DFT results

When a 2D form of WSe2 is calculated with DFT-LDA, the work function is 5.14 eV.
We ran rigid-ion Morse (force field) on ScAl3O6 (R3) (-0.5% biaxial strain in the (0001) plane) and found that its energy relative to the unstrained cell is 0.772 meV/atom and its mean in-plane stress, positive in tension is -2.688 GPa.
We ran PET-OMAD-S (machine-learned potential) on hexagonal Cu2GaBSi2 (P-6m2) (remark: without LO-TO splitting) and found that its highest zone-center phonon is 492 cm⁻¹.
When MnP-type PdSi (Pnma) ((001) in-plane biaxial strain of +1.5%, no out-of-plane cell relaxation) is calculated with GGA-PBE, the density of states within about 0.2 eV of the Fermi level is 0.257 states/eV per atom, the energy relative to the unstrained cell is 6.603 meV/atom and the mean in-plane stress, positive in tension is 4.505 GPa.
When tetragonal Tl2FBr (P4/mmm) is calculated with GGA-PBEsol, the density is 7.025 g/cm³, the mean distance to the nearest neighbour is 3.101 Å, the lattice constant a is 4.386 Å, the lattice constant c is 6.239 Å and the mean distance from the F site to its 6 nearest neighbours is 3.107 Å.
When tetragonal ordered Hf0.25Zr0.75S2 (P-4m2) is calculated with SevenNet-l3i5+D3(BJ) (machine-learned potential), the volume is 20.5 Å³ per atom.
When SnBiSbSe4 (R3m) is calculated with rVV10 (remark: without LO-TO splitting), the highest zone-center phonon is 178 cm⁻¹.
We ran GGA-PBE on SnSi6C7 (R3m) and found that its hole mass (harmonic mean over directions) is 0.619 m_e.
When hexagonal Gd2Au2GaP (P-6m2) is calculated with GGA-PBEsol, the density is 10.92 g/cm³, the mean distance to the nearest neighbour is 2.702 Å, the lattice constant a is 4.318 Å, the lattice constant c is 7.618 Å and the mean distance from the P site to its 3 nearest neighbours is 2.493 Å.
When rhombohedral ordered K0.5Na0.5I (R-3m) (biaxially strained by +3% in the (0001) plane) is calculated with PET-MAD-S 1.6 (machine-learned potential), the volume is 39.6 Å³ per atom.
When YLuAl2O6 (P-3m1) is calculated with HSE06@PBE, the computed band gap is 5.28 eV.
When tetragonal Rb2CaZnF6 (P4/mmm) is calculated with HSE06@PBE, the computed smallest direct gap is 8.058 eV.
When orthorhombic Ge2CN4 (Aea2) is calculated with GGA-PBEsol (remark: doubtful), the formation energy is 0.04 eV per atom.
When SrCaZrRuO6 (Pmmm) is calculated with GGA-PBEsol, the volume is 12.7 Å³ per atom.
We ran PBE0@PBE on a 2D form of InSe (+1.2% in-plane uniaxial strain perpendicular to the shortest lattice vector) and found that its electron affinity is 4.06 eV.
We ran LAK on rhombohedral YMo6S8 (R-3) (remark: doubtful) and found that its density of states within about 0.4 eV of the Fermi level is 0.270 states/eV per atom.
When cubic AuZn (Pm-3m) (constrained to the MnZn lattice) is calculated with BLYP, the density of states within about 0.2 eV of the Fermi level is 0.225 states/eV per atom and the mean Fermi velocity is 14.96 10⁵ m/s.
When hcp Mg (P63/mmc) (-3.6% biaxial strain in the (11-20) plane) is calculated with GGA-PBEsol, the density of states within about 0.2 eV of the Fermi level is 0.390 states/eV per atom and the mean in-plane stress, positive in tension is -2.236 GPa.
We ran MACE-MPA-0 (machine-learned potential) on hexagonal Ga2NP (P-6m2) (remark: doubtful: it includes the strain energy of another functional's geometry) and found that its formation energy is 0.28 eV per atom.
We ran PBE+U on Pb3Ti2SnO9 (Pm) (-1% biaxial strain in the (001) plane) (remark: doubtful) and found that its hole mass (harmonic mean over directions) is 0.568 m_e.
We ran PW91 on monoclinic ordered Sc0.25Ga0.25Al0.5N (Cm) and found that its electron effective mass is 0.28 electron masses.
When trigonal ordered Hf1.5Zr0.5NbN3 (P3m1) is calculated with PET-OMat-S (machine-learned potential), the bulk modulus is 253 GPa.
When rhombohedral CdCoO2 (R-3m) (biaxially strained by -3.6% in the (11-20) plane) is calculated with GGA-PBEsol, the volume is 10.8 Å³ per atom.
When hexagonal WSSe (P-6m2) ((0001) in-plane biaxial strain of +4.5%, no out-of-plane cell relaxation) is calculated with PBE+D3(BJ), the mean distance to the nearest neighbour is 2.494 Å, the shortest distance from W to its first shell of neighbours is 2.448 Å and the longest distance from W to its first shell of neighbours is 2.559 Å.